First-principles data

At the PBEsol+U level, V2WO8 (P1) (P1 order with 30% unlike pairs) (remark: doubtful: it includes the strain energy of another functional's geometry) shows an energy relative to the Cm order with 20% unlike pairs of 26.96 meV/atom.